With SCAN, we obtain for Na2KCs3As2 in C2/m (remark: doubtful: it includes the strain energy of another functional's geometry) an energy of mixing from Cs3Na3As2 and Cs3K3As2 in the R-3m structure of -11.55 meV/atom.